N on O's site in wurtzite ZnO in P63mc (charge +1, spin 1, about C1 symmetry, nucleus: Zn with 3 O at 1.93 to 1.96 Å and 1 N at 2.01 Å, 2.01 Å from the atom with the most spin, mean of 2 alike) was studied in DFT-HSE06 (remark: this charge is never the stable one; the isotropic part lacks core polarization), where its isotropic ⁶⁷Zn hyperfine coupling a equals -18.1 MHz and its axial ⁶⁷Zn hyperfine coupling b (A∥ = a + 2b) equals 2.37 MHz. N on O's site next to Zn on Ga's site in InGaZnO4 in P2/m (Ga and Zn ordered in rows, charge +1, spin 1/2, on the O site with 2 Ga and 2 Zn at a mean 1.99 Å, about Cs symmetry, nucleus: Zn with 4 O at 1.91 to 2.01 Å, part of the defect, 3.16 Å from the atom with the most spin) was studied in DD-PBE0 on HSE06 geometries (remark: this charge is never the stable one; the isotropic part lacks core polarization), where its isotropic ⁶⁷Zn hyperfine coupling a equals -0.27 MHz and its axial ⁶⁷Zn hyperfine coupling b (A∥ = a + 2b) equals 0.10 MHz.